First-principles data

| compound | system | theory | remark | log10 of the ratio of the uptake rate on Si3N4 to that on SiO2 at 150 °C | log10 of the ratio of the uptake rate on Si3N4 to that on SiO2 at 250 °C | log10 of the ratio of the uptake rate on Si3N4 to that on SiO2 at 350 °C |
|---|---|---|---|---|---|---|
| surface pair a-Si3N4 (NH2 at 4.3 nm⁻², NH at 4.3 nm⁻²) versus a-SiO2 (OH at 4.1 nm⁻²) | initial uptake of HfCl4 after the inhibitor bis(dimethylamino)dimethylsilane (100 Pa; a full layer wherever it stays), precursor pressure at the surface 10 Pa | transition-state theory on optB88-vdW//r2SCAN+rVV10 (no better than guessing on published processes) | r2SCAN+rVV10 missed its lab check on sticking probabilities; first steps on ideal surfaces, not a film's selectivity; one patch of a glass that a learned potential made; the slab has a lower form; this approach missed its lab check on selectivity; uptake on Si3N4 may be too high; uptake on SiO2 is rough | 0.0 | 0.4 | 0.9 |